Calculated properties

the gas-phase reaction ZnMe(vinyl) → ZnHMe + C2H2; CCSD(T)//PBE0-D3(BJ) (remark: not checked against measurements); reaction enthalpy at 298 K 162.0 kJ/mol